TeMoO6 (I4/m)
functional: revPBE
conduction-band effective mass: 0.32 m_e

HfSnS4 (P-3m1), -0.8% uniaxial strain along [11-20]
functional: r2SCAN meta-GGA
remark: doubtful
conduction-band effective mass: 0.47 m_e

InBi$_{3}$S$_{3}$Se$_{3}$ (R3m, No. 160), +2% (001) biaxial strain
functional: PBE+D3(BJ)
conduction-band effective mass: 0.20 m_e

Ge3N4 (P31c), +3.6% uniaxial strain along [0001]
functional: DFT-LDA
conduction-band effective mass: 0.26 m_e

In$_{2}$GaAlP$_{4}$ (indium gallium aluminum phosphide) (P$\bar{4}$m2, No. 115)
functional: DFT-LDA
conduction-band effective mass: 0.11 m_e

LiMnRhO$_{4}$ (lithium manganese rhodium oxide) (Imma, No. 74), -2% [100] uniaxial strain
functional: GGA-PBEsol
remark: doubtful: the gap is so narrow that the bands may be inverted
conduction-band effective mass: 1.02 m_e

ordered Cd$_{0.75}$Zn$_{0.25}$S (P3m1, No. 156), +2.4% (0001) biaxial strain
functional: GGA-PBE
conduction-band effective mass: 0.13 m_e

Y$_{2}$ScGaN$_{4}$ (yttrium scandium gallium nitride) (P4mm, No. 99)
functional: WC
conduction-band effective mass: 0.20 m_e

SnTiPbSrO$_{6}$ (Pmm2, No. 25), +1.5% (001) biaxial strain
functional: DFT-LDA
remark: doubtful
conduction-band effective mass: 0.91 m_e

zinc telluride (ZnTe) (F$\bar{4}$3m, No. 216)
functional: PBE+D3(BJ)
conduction-band effective mass: 0.08 m_e
measured: electron mass = 0.122 m_e (cubic)

2H-WSSe
functional: GGA-PBE
conduction-band effective mass: 0.47 m_e

SiO2 (C2), -3% uniaxial strain along [010], other dimensions held
functional: PBE+D3(BJ)
conduction-band effective mass: 0.58 m_e
measured: SiO2 (amorphous): electron mass = 0.5 m_e (film, tunnelling effective mass, thermally grown thin oxide, Fowler-Nordheim tunnelling)

ZrGeSiO6 (P2)
functional: rSCAN
conduction-band effective mass: 0.69 m_e

ordered Ge$_{0.5}$Si$_{0.5}$O$_{2}$ (C222$_{1}$, No. 20)
functional: GGA-PBE
conduction-band effective mass: 0.63 m_e

molybdenum(IV) sulfide (MoS$_{2}$), 2D sheet, -1.5% uniaxial strain along the shortest lattice vector
functional: GGA-PBEsol
remark: doubtful
conduction-band effective mass: 0.47 m_e

HfZr$_{2}$TiO$_{8}$ (hafnium zirconium titanium oxide) (P2, No. 3), sheared by +0.75% between the [010] and [001] axes
functional: r2SCAN meta-GGA
conduction-band effective mass: 0.93 m_e

ScInN2 (P4/mmm), +0.75% uniaxial strain along [001]
functional: optB88-vdW
remark: doubtful: the gap is so narrow that the bands may be inverted
conduction-band effective mass: 0.07 m_e

cubic perovskite calcium hafnium oxide (Pm$\bar{3}$m, No. 221), pressure: 9 GPa
functional: DFT-LDA
conduction-band effective mass: 0.45 m_e

HfZrGeTiO$_{8}$ (I$\bar{4}$, No. 82)
functional: mBJ
conduction-band effective mass: 3.28 m_e

Pb$_{2}$SnTiO$_{6}$ (lead tin titanium oxide) (P4mm, No. 99)
functional: r2SCAN meta-GGA
conduction-band effective mass: 0.46 m_e

ordered W$_{0.5}$Mo$_{0.5}$Se$_{2}$ (P$\bar{6}$m2, No. 187)
functional: GFN1-xTB (tight binding)
remark: doubtful
conduction-band effective mass: 1.06 m_e

ordered MoSe$_{0.25}$S$_{1.75}$ (Cm, No. 8)
functional: PBE+D3(BJ)
remark: doubtful
conduction-band effective mass: 0.58 m_e

ordered In$_{0.2}$Ga$_{0.8}$P (I$\bar{4}$, No. 82)
functional: DFT-LDA
conduction-band effective mass: 0.09 m_e

SnSi5C6 (Pm), -1.5% biaxial strain in the (001) plane
functional: GFN1-xTB (tight binding)
conduction-band effective mass: 0.42 m_e

aluminum orthoniobate (AlNbO$_{4}$) (P2$_{1}$/c, No. 14)
functional: PW91
remark: doubtful
conduction-band effective mass: 1.17 m_e

AlNO$_{4}$ (P3$_{1}$21, No. 152), sheared by +1.5% between the [0001] and [1$\bar{1}$00] axes
functional: GGA-PBEsol
conduction-band effective mass: 0.55 m_e

ordered Sn$_{0.25}$Si$_{0.75}$O$_{2}$ (C2/m, No. 12), -1% (010) biaxial strain
functional: GGA-PBE
conduction-band effective mass: 0.36 m_e

InGaO$_{3}$ (indium gallium oxide) (R3c, No. 161), (11$\bar{2}$0) in-plane biaxial strain of +3%, no out-of-plane cell relaxation
functional: PW91
conduction-band effective mass: 0.12 m_e

InGa$_{2}$AlO$_{6}$ (indium gallium aluminum oxide) (R3, No. 146), -2.25% uniaxial deformation along [1$\bar{1}$00], cell otherwise fixed
functional: DFT-LDA
conduction-band effective mass: 0.28 m_e

ordered Al$_{0.75}$In$_{0.25}$N (Pm$\bar{3}$m, No. 221), -2% [110] uniaxial strain
functional: DFT-LDA
conduction-band effective mass: 0.36 m_e

WMo3S4Se4 (P3m1), +2% biaxial strain in the (0001) plane, other dimensions held
functional: PBE+D3(BJ)
conduction-band effective mass: 0.58 m_e

PbGeTi$_{2}$O$_{6}$ (P4/mmm, No. 123)
functional: GGA-PBEsol
remark: doubtful
conduction-band effective mass: 0.63 m_e